Computed values

amorphous SiO₂ surface with an OH density of 4.1 nm⁻², tris(acetylacetonato)ruthenium adsorbed on a full inhibitor layer of (dimethylamino)trimethylsilane (bound by SiMe3(NMe2) + H* → SiC3H9* + C2H7N; 2.8 per nm²), less one molecule per cell,, 1.45 nm² supercell | r2SCAN+rVV10 (remark: not checked against measurements; crowded by its periodic images; one patch of a glass that a learned potential made; the slab has a lower form) | molecular adsorption energy (negative if bound): -0.84 eV
a-Si₃N₄ slab terminated by NH₂ (4.3 nm⁻²) and NH (4.3 nm⁻²), MoO2Cl2 adsorbed on a full inhibitor layer of 1,2-ethanedithiol (bound by ethanedithiol + NH2* → C2H5S2* + NH3; 3.4 per nm²), 1.16 nm² supercell | rev-vdW-DF2//r2SCAN+rVV10 (remark: not checked against measurements; one patch of a glass that a learned potential made; the reference layer relaxed to a lower form; the slab has a lower form) | molecular adsorption energy (negative if bound): -0.54 eV
clean W(110) surface, HfCl4 adsorbed on a full inhibitor layer of butanethiol (bound by BuSH → C4H9* + S* + ½ H2; 2.7 per nm²), 1.48 nm² supercell | r2SCAN+rVV10 (remark: not checked against measurements) | molecular adsorption energy (negative if bound): -0.60 eV
clean Mo(110) surface, tricarbonyl(cycloheptatriene)molybdenum adsorbed on a full inhibitor layer of bis(dimethylamino)dimethylsilane (bound by SiMe2(NMe2)2 → SiC6H17N2* + ½ H2; 2.0 per nm²), 1.54 nm² supercell | optB88-vdW//r2SCAN+rVV10 (remark: not checked against measurements; it binds more strongly between the inhibitors) | molecular adsorption energy (negative if bound): -0.84 eV
clean Ru(0001) surface, 2,2,6,6-tetramethyl-3,5-heptanedione (enol) adsorbed, 1.57 nm² supercell | rev-vdW-DF2//r2SCAN+rVV10 (remark: this method missed its lab check on desorption) | molecular adsorption energy (negative if bound): -1.90 eV
amorphous Al₂O₃ surface with an OH density of 7.2 nm⁻², TiCl4 adsorbed, 1.11 nm² supercell | optB88-vdW//r2SCAN+rVV10 (remark: not checked against measurements; one patch of a glass that a learned potential made; the slab has a lower form) | molecular adsorption energy (negative if bound): -1.52 eV
amorphous TiO2 with 4.1 OH per nm², tricarbonyl(trimethylenemethane)ruthenium adsorbed on a full inhibitor layer of trimethoxy(propyl)silane (bound by Si(nPr)(OMe)3 + H* → SiC5H13O2* + CH4O; 2.0 per nm²), 1.46 nm² cell | r2SCAN+rVV10 (remark: not checked against measurements; one patch of a glass that a learned potential made) | molecular adsorption energy (negative if bound): -0.66 eV